- RuPdP (space group F-43m, No. 216): PBEsol θD from the mean sound velocity 435.6 K
- SnSi2Ge3 (space group Cm, No. 8), (001) in-plane biaxial strain of +1%: GFN1-xTB (tight binding) strain-induced change in total energy 1.778 meV per atom, avg. in-plane stress (+ = tension) 1.153 GPa
- SrRuSn3 (space group I4mm, No. 107): LAK formation energy from the elements -0.27 eV atom⁻¹
- Sc3CoIn2 (space group P4/mmm, No. 123), +2.4% (110) biaxial strain, out-of-plane dimension fixed: LDA net magnetization 0.05 μB per atom